DFT results

Within r2SCAN, a $\mathrm{In_{Al}}$ center in CaAu$_2$Al intermetallic in Pnma, #62 (sublattice concentration 1/8) is found to have a substitutional energy of 0.39 eV.
Within SevenNet-l3i5 (machine-learned potential), a $\mathrm{W_{Nb}}$ center in Ti$_2$NbAl$_3$ intermetallic in P$\bar{3}$m1, #164 (sublattice concentration 1/6) is found to have a substitutional energy of -0.18 eV.
A $\mathrm{As_{P}}$ center in H$_2$MnPCO$_6$ in C2/m, #12 (sublattice concentration 1/4) was studied in r²SCAN+rVV10 (remark: doubtful: it includes the strain energy of another functional's geometry), where its substitutional energy equals 3.94 eV.
Within r2SCAN, Au substituting for Zn (next to 5 Ir, 1 Sr and 4 Zn) in SrIr5Zn7 in C2 (1 in 14) is found to have a substitutional energy of 0.55 eV.
A $\mathrm{Ge_{Si}}$ center (5-fold site) in strontium copper silicide (SrCuSi$_3$) in I4mm, #107 (sublattice concentration 1/27) was studied in MACE-MPA-0 (machine-learned potential), where its substitutional energy equals -0.05 eV.
A $\mathrm{Sb_{Ge}}$ center in lanthanum rhodium germanide (La$_2$Rh$_3$Ge) in P6$_3$/mmc, #194 (sublattice concentration 1/6) was studied in r2SCAN, where its substitutional energy equals -0.18 eV.
A $\mathrm{Pb_{Ga}}$ center (site 2 of 2) in AlGa$_3$As$_2$Sb$_2$ in C2, #5 (sublattice concentration 1/12) was studied in r²SCAN+rVV10+SOC (remark: doubtful: it includes the strain energy of another functional's geometry), where its substitutional energy equals 1.59 eV.
Within PET-OMAD-S (machine-learned potential), a $\mathrm{Cd_{Sn}}$ center in YZnSn intermetallic in P6$_3$/mmc, #194 (sublattice concentration 1/12) is found to have a substitutional energy of 0.99 eV.
A $\mathrm{Cu_{Rh}}$ center in LaRhNiAl$_2$ intermetallic in Cmme, #67 (sublattice concentration 1/6) was studied in HSE06, where its substitutional energy equals 2.10 eV.
Within vdW-DF3-opt1, a $\mathrm{Ti_{Ge}}$ center (site 1 of 2) in germanium disulphide in Fdd2, #43 (sublattice concentration 1/12) (remark: doubtful: it includes the strain energy of another functional's geometry) is found to have a substitutional energy of -2.49 eV.
A $\mathrm{Ti_{Mn}}$ center in barium strontium manganese oxide (BaSrMn$_2$O$_5$) in P4/mmm, #123 (sublattice concentration 1/8) was studied in HSE06 (remark: not the ground state; doubtful: it includes the strain energy of another functional's geometry), where its substitutional energy equals -4.96 eV.
Within AM05, a $\mathrm{Ca_{Ti}}$ center in C15 Cr$_2$Ti (sublattice concentration 1/8) (remark: doubtful: it includes the strain energy of another functional's geometry) is found to have a substitutional energy of 4.01 eV.
Within r²SCAN+D3(BJ)-ATM, a $\mathrm{S_{O}}$ center in rhombohedral perovskite CuLaO$_3$ (sublattice concentration 1/24) is found to have a substitutional energy of 3.25 eV.
A $\mathrm{Br_{O}}$ center (site 4 of 5) in LiHFeAsO$_5$ in P$\bar{1}$, #2 (sublattice concentration 1/20) was studied in PBEsol (remark: not the ground state), where its substitutional energy equals 2.44 eV.
A $\mathrm{Sn_{Al}}$ center in strontium gallium aluminum sulfide (SrGaAlS$_4$) in P4/nbm, #125 (sublattice concentration 1/4) was studied in PBEsol, where its substitutional energy equals 3.31 eV.
Within LDA, a $\mathrm{Al_{Zn}}$ center (next to 1 Ni, 7 Rh and 6 Zn) in Rh$_2$NiZn$_3$ intermetallic in P$\bar{3}$m1, #164 (sublattice concentration 1/18) (remark: doubtful: it includes the strain energy of another functional's geometry) is found to have a substitutional energy of -1.68 eV.
Within r2SCAN, W substituting for Ru in Ba3ZrRu2O9 in P63/mmc (1 in 4) (remark: doubtful) is found to have a substitutional energy of -4.46 eV.
A $\mathrm{Fe_{Mn}}$ center in G-phase Al$_{12}$Mn (sublattice concentration 1/4) was studied in HSE06, where its substitutional energy equals -0.33 eV.
Y substituting for Sr in SrCuO2 in Cmcm (1 in 8) was studied in SevenNet-0 (machine-learned potential), where its substitutional energy equals -1.65 eV.
A $\mathrm{Ag_{Au}}$ center in LaAuBi intermetallic in P6$_3$/mmc, #194 (sublattice concentration 1/12) was studied in PBEsol, where its substitutional energy equals 0.44 eV.
A $\mathrm{Zr_{Ba}}$ center (site 1 of 2) in Ba$_2$PtCu intermetallic in R3m, #160 (sublattice concentration 1/14) was studied in r2SCAN, where its substitutional energy equals 1.11 eV.
Within HSE06, a $\mathrm{Ge_{Si}}$ center (next to 9 Si, 4 Ti and 1 W) in titanium tungsten silicide (Ti$_3$WSi$_8$) in C222, #21 (sublattice concentration 1/16) (remark: doubtful: it includes the strain energy of another functional's geometry) is found to have a substitutional energy of 0.46 eV.
Within BEEF-vdW, a $\mathrm{Si_{Sb}}$ center in SnSbTe$_3$ in P2$_1$/m, #11 (sublattice concentration 1/8) is found to have a substitutional energy of 0.79 eV.
Within PET-OMat-S (machine-learned potential), Cd substituting for Sb (8-fold site) in Ce3TiSb5 in P63/mcm (1 in 20) is found to have a substitutional energy of 1.13 eV.
A $\mathrm{Sn_{Bi}}$ center in iridium bismuth selenide (IrBiSe) in P2$_1$3, #198 (sublattice concentration 1/8) was studied in r²SCAN+rVV10 (remark: doubtful), where its substitutional energy equals 0.07 eV.
A $\mathrm{Ni_{Au}}$ center (site 2 of 3) in strontium gold copper silicide (Sr$_2$Au$_4$CuSi$_3$) in P$\bar{4}$m2, #115 (sublattice concentration 1/12) was studied in PET-OMat-S (machine-learned potential), where its substitutional energy equals 0.05 eV.
Within optB88-vdW, Br substituting for Te (site 2 of 5) in Sb4STe5 in Pm (1 in 20) (remark: doubtful: it includes the strain energy of another functional's geometry) is found to have a substitutional energy of -0.77 eV.
Within SevenNet-l3i5 (machine-learned potential), a $\mathrm{Y_{Sc}}$ center in B2 AuSc (sublattice concentration 1/16) is found to have a substitutional energy of -0.08 eV.
Within PBEsol, Pt substituting for Pd (site 1 of 5) in Pd7Ag5 in Pmm2 (1 in 21) is found to have a substitutional energy of 0.08 eV.
Within optB86b-vdW, a $\mathrm{La_{Sr}}$ center in SrZn$_2$Al$_6$ intermetallic in P4/mmm, #123 (sublattice concentration 1/4) (remark: doubtful: it includes the strain energy of another functional's geometry) is found to have a substitutional energy of -0.52 eV.
A $\mathrm{Ni_{Ag}}$ center (site 2 of 3) in Ag$_3$Cu$_5$ intermetallic in P4mm, #99 (sublattice concentration 1/12) was studied in PET-OMat-S (machine-learned potential), where its substitutional energy equals 0.07 eV.
P substituting for Sb (6-fold site) in YPd6Sb4 in P-6m2 (1 in 12) was studied in r²SCAN+SOC (remark: doubtful: it includes the strain energy of another functional's geometry), where its substitutional energy equals -0.24 eV.